Calculated properties

When MoSnO4 in Cmmm (+1.2% shear strain between [010] and [100]) is calculated with DFT (PBE), the density of states N(E) averaged over approximately EF ± 0.4 eV is 0.406 states/eV per atom, the largest single-site spin moment (m_max) is 1.469 μB, the E_strained − E_unstrained is 0.213 meV per atom and the τ_shear is 0.471 GPa. We ran PET-OMat-S (machine-learned potential) on TaWB4 in No. 187 and found that its mean atomic volume is 10 A^3/atom. When LiIO3 in No. 173 (+3% uniaxial strain along [0001], other dimensions held) is calculated with DFT-LDA, the calculated lowest direct band-gap energy E_dir is 3.010 eV. We ran LDA+U on CoCO3 in No. 167 (remark: doubtful) and found that its harmonic mean of the directional hole effective masses is 3.772 m₀.